Calculated properties

LDA predicts that polar orthorhombic (Pca21) Hf0.5Zr0.5O2 with Be on 3.12% of the cation sites and compensating vacancies on 1.56% of the O sites (stress-free, one quasi-random Zr16Hf15BeO63 cell, single domain, axis 1 the long one and 3 along the polarization as counted from fluorite) (remark: not checked against measurements) has a piezoelectric constant e33 of -1.52 C/m², a piezoelectric constant e31 of -1.03 C/m², a piezoelectric constant e32 of -1.49 C/m², a piezoelectric constant e15 of -0.13 C/m² and a piezoelectric constant e24 of 0.74 C/m².
LDA predicts that Y-doped rocksalt Al0.67Sc0.33N with 8.33% of the cation sites substituted (stress-free, one quasi-random Al28Sc16Y4N48 cell) (remark: not checked against measurements) has a lattice constant a of 4.259 Å.
r²SCAN+rVV10 gives wurtzite-type GaN with calcium substituted on 8.33% and tin on 8.33% of the cation sites (stress-free, one quasi-random Ga40Ca4Sn4N48 cell) (remark: not checked against measurements) an electromechanical coupling kt² of 3.0 %.
LAK on r²SCAN geometries predicts that an O atom (bonded to 1 In, 1 Ga and 1 Zn at 1.80 to 2.13 Å) in InGaZnO4 in a low-density amorphous state at 4.75 g/cm³ (defect-free, quenched sample 7) (remark: such values missed their lab check; a learned potential made the glass) has a quadrupole coupling C_Q of ¹⁷O of -4.50 MHz.
PBE0-D3(BJ)//ωB97X-D3(BJ) predicts that the gas-phase protolysis Ru(dmpd)2 + HCOOH → Ru(HCOO)(dmpd) + Hdmpd (Hdmpd: 2,4-dimethyl-1,3-pentadiene, dmpd: 2,4-dimethylpentadienyl) (remark: the same calculation in ωB97M-V missed its lab check on transition metals' reaction enthalpies) has a reaction enthalpy at 298 K of 85.2 kJ/mol.
scalar-relativistic MP2 predicts that an isolated pair of neutral As and Cd atoms (lowest electronic state found, classical scattering by the repulsive part of the potential, by centre-of-mass energy) (remark: not checked against measurements) has a momentum-transfer cross section (at 100 eV) of 4.51 Å² and a momentum-transfer cross section (at 300 eV) of 2.93 Å².
r²SCAN+rVV10 predicts that the Br2/Ge(100) adsorption system, bare p(2×2) substrate with buckled dimers (coverage 0.78 per nm², intact) (remark: this method missed its lab check; the gap nearly closes, so it's sensitive to the cell and method; at best metastable, as a reacted form is lower in r2SCAN+rVV10) has an adsorption energy (negative if bound) of -1.00 eV.
DD-r²SCAN gives a missing Si atom (VSi) in α-quartz SiO2 (net spin 1 μB at charge -3 and 0 μB at charge -4, in a metastable form at charge -4) (remark: an unsure charge correction; one vibration describes it poorly; the carrier changes its orbital on the way; such barriers missed their lab check, and real ones can be far lower) a classical capture barrier from the configuration-coordinate curves (electron capture at charge -3) of 0.97 eV and a Marcus capture barrier (electron capture at charge -3) of 0.45 eV.
HSE06 on r²SCAN geometries gives an O atom (neighbours Ga at 1.83 Å (which has 4 O), Ga at 1.84 Å (4 O), Zn at 2.08 Å (5 O); 2.86 Å from the defect) at an O vacancy holding one H (charge -1; as H on metal; the missing O was bonded to 1 In and 2 Ga; nearest metals Ga at 1.8 Å, Ga at 2.0 Å, Ga at 2.8 Å, In at 3.0 Å and Zn at 3.3 Å) in amorphous oxide with a metal composition of In:Ga:Zn = 1:3:2 (remark: such values missed their lab check; a learned potential made the glass; metals trap two of the electrons, and in HSE06 such forms are almost never as stable as charge +1; includes a lasting rearrangement of the glass) a quadrupole coupling C_Q of ¹⁷O of -5.41 MHz and a field-gradient asymmetry η of 0.56.
HSE06 predicts that N on O's site next to Si on In's site in bixbyite In2O3 (Ia-3) (charge +3, spin 1/2, on the In site with 6 O at a mean 2.19 Å, about C1 symmetry, nucleus: In with 5 O at 2.09 to 2.31 Å, 3.56 Å from the atom with the most spin) has a net spin on the atom (in its Voronoi cell) of -0.001 electrons, a net s spin on the atom (in its PAW sphere) of -0.001 electrons and a net p spin on the atom (in its PAW sphere) of -0.001 electrons.
harmonic transition-state theory on rev-vdW-DF2 gives the reaction SiF2I* → SiFI* + F* on Ni/Si-terminated NiSi(111) (remark: this method missed its lab check on barriers) a log10 of the forward rate constant in s⁻¹ (200 °C) of 4.0, a log10 of the forward rate constant in s⁻¹ (300 °C) of 5.5 and a log10 of the forward rate constant in s⁻¹ (400 °C) of 6.5.
r2SCAN gives an O atom (bonded to 2 In and 1 Ga; 3.36 Å from the defect) at interstitial H (charge +1; as a hydroxyl; nearest metals In at 2.3 Å, Ga at 2.6 Å, In at 2.6 Å, In at 2.7 Å and Ga at 2.9 Å) in amorphous oxide with a metal composition of In:Ga:Zn = 2:2:1 (remark: not checked against measurements; a learned potential made the glass; without the cell's charged background, about 0.2 eV higher per unit of positive charge; with the core hole its sign may differ) an initial-state O 1s binding-energy shift (relative to its element's mean in the defect-free film) of -0.39 eV and an initial-state O 1s binding-energy shift (relative to the same atom without the defect) of -0.44 eV.